{"formula": "hexagonal yttrium oxide", "sg": "P-3m1, #164", "xc": "PBE", "Voigt–Reuss–Hill shear modulus [GPa]": 42.88, "Young's modulus (Voigt–Reuss–Hill average) [GPa]": 116.7, "elastic stiffness coefficient c11 [GPa]": 242.3, "elastic stiffness coefficient c12 [GPa]": 137.6, "elastic stiffness coefficient c13 [GPa]": 92.14, "measured": "Y2O3 (Ia-3): shear modulus = 67 GPa, Young's modulus = 180 GPa (ceramic, 298 K, extrapolated to zero porosity)"}
{"formula": "Al8P7As", "sg": "R3, #146", "xc": "MACE-MPA-0 (machine-learned potential)", "Voigt–Reuss–Hill shear modulus [GPa]": 39.81, "Young's modulus (Voigt–Reuss–Hill average) [GPa]": 102.6, "elastic stiffness coefficient c11 [GPa]": 137.2, "elastic stiffness coefficient c12 [GPa]": 55.83, "elastic stiffness coefficient c13 [GPa]": 53.33, "elastic stiffness coefficient c33 [GPa]": 129.1}
{"formula": "Pb3CdSeTe3", "sg": "Amm2", "xc": "PET-MAD-S 1.6 (machine-learned potential)", "Voigt–Reuss–Hill shear modulus [GPa]": 14.13, "Young's modulus (Voigt–Reuss–Hill average) [GPa]": 35.74, "VRH Poisson's ratio": 0.265, "vL (polycrystal) [km s⁻¹]": 2.447, "shear sound speed (polycrystalline) [km s⁻¹]": 1.383, "θD from elastic constants [K]": 141.9}
{"formula": "InGa3Se4", "sg": "P3m1, #156", "xc": "PET-MAD-S 1.6+D3(BJ) (machine-learned potential)", "Voigt–Reuss–Hill shear modulus [GPa]": 18.37, "Young's modulus (Voigt–Reuss–Hill average) [GPa]": 46.19, "elastic stiffness coefficient c11 [GPa]": 89.87, "elastic stiffness coefficient c12 [GPa]": 26.14, "elastic stiffness coefficient c13 [GPa]": 11.50, "elastic stiffness coefficient c33 [GPa]": 37.73}